Computed values

- monoclinic InGaZnO4 (IGZO) (space group P2/m, No. 10), nitrogen substitutional on oxygen adjacent to a nitrogen substitutional on oxygen, Ga and Zn ordered in rows, charge -1, C1 symmetry, local vibrational mode: the highest of 2: r²SCAN (remark: its lab check passed, but had no case like this) wave number within the harmonic approximation 767 cm-1, harmonic LVM frequency (defect nitrogen pair as ¹⁵N¹⁵N instead of ¹⁴N¹⁴N) 746 cm-1
- gas-phase reaction Al(N(CH3)2)2(MeCp) → AlH(N(CH3)2)(MeCp) + CH3NCH2: PBE0-D3(BJ) (remark: the same calculation in ωB97M-V missed its lab check on main-group barriers) activation enthalpy at 298 K (one step) 172.7 kJ mol⁻¹, Eyring activation entropy at 298 K and 1 bar (single step) -1 J/(mol K)
- bond scission of adsorbed CCHCHCO that gives CCHCHC* and O* on rhodium (211): harmonic transition-state theory on r2SCAN+rVV10//rev-vdW-DF2 (remark: the same calculation in rev-vdW-DF2 missed its lab check on barriers; the slab's lower magnetic state isn't used) log10 of the forward rate constant in s⁻¹ at 200 °C 2.9, log10 of the forward rate constant in s⁻¹ at 300 °C 4.6, log10 of the forward rate constant in s⁻¹ at 400 °C 5.8, lg(k_rev/s⁻¹) at 300 °C, site-normalised, unit coverages 2.1
- dehydrated amorphous SiO2 with strained, exposed Si sites and 1.4 free OH/nm², Cl atom (bonded to Hf; one of 4 alike) of intact adsorbed HfCl4, 0.69 nm⁻² coverage: r2SCAN on r2SCAN+rVV10 geometries (remark: one small patch, and a learned potential made the glass; the surface is metastable, as it has a lower form; at best metastable, as a reacted form is lower) atoms-in-molecules (AIM) charge on Cl in the ground state -0.62 e, q_Bader(Cl) with the core hole (hole charge included) 0.09 e, extra electrons in the adsorbate's Bader volumes with the core hole relative to the ground state (overestimate of charge transfer) 0.08, initial-state Cl 2p3/2 CLS range over like atoms (max − min) 0.13 eV
- single Ir adatom on the fcc Ir (111) surface, larger simulation cell, 150 sites, ideal bulk termination: r²SCAN (remark: this method missed its lab check; uses lower magnetic states in which it wasn't relaxed) energy barrier to migration 0.35 eV
- hexagonal TaSi2 (tantalum disilicide) (space group P6222, No. 180), Ga replacing Si at a stacking fault with (0001) fault plane, one half-crystal displaced by 1/6[2-1-10] relative to the other: RPBE on r2SCAN geometries (remark: not checked against measurements) segregation energy at the site closest to the fault plane (negative = bound) 0.030 eV
- monoclinic zirconia, silicon substitutional on zirconium, charge +1, spin 1/2, about C1 symmetry, nucleus: Zr with 7 O at 2.03 to 2.29 Å, 2.12 Å from the atom with the most spin: r2SCAN on HSE06 geometries quadrupole interaction constant eQV_zz/h for zirconium-91 -20.4 MHz, ∫(ρ↑ − ρ↓) dV over the atom's Voronoi cell -0.009 electrons
- amorphous In-Ga-Zn oxide (In:Ga:Zn = 2:3:1), Ga atom (bonded to 4 O; 3.53 Å from the defect) at an O vacancy holding one H (charge +1; as H on metal; the missing O was bonded to 1 In and 2 Ga; nearest metals Ga at 2.0 Å, In at 2.0 Å, Ga at 2.4 Å, Ga at 3.5 Å and Zn at 3.5 Å): LAK on r2SCAN geometries (remark: such values missed their lab check; a learned potential made the glass) ⁷¹Ga quadrupole coupling constant (C_Q) 9.3 MHz